First-principles data

At the r2SCAN meta-GGA level, MoSiC2 (P3m1) (-0.75% biaxial strain in the (0001) plane) shows a density of states within about 0.2 eV of the Fermi level of 0.429 states/eV per atom, an energy relative to the unstrained cell of 1.743 meV/atom and a mean in-plane stress, positive in tension of -3.204 GPa.